PBEsol on r²SCAN geometries run on an extra Ir atom in amorphous HfSiO4, charge +3, Fermi level at mid-gap, mean over cells' lowest sites (remark: not checked against measurements; a learned potential made the glass) finished: solution energy (against bulk Ir) = 5.58 eV, solution energy (against a free Ir atom) = -2.80 eV
r2SCAN run on WN [Pm-3m], substitutional Au on the N site, rich limits set by the pure elements or spontaneous vacancies, ignoring other compounds (remark: not checked against measurements) finished: solution energy (W-rich, Au from bulk Au) = 4.55 eV, solution energy (N-rich, Au from bulk Au) = 5.51 eV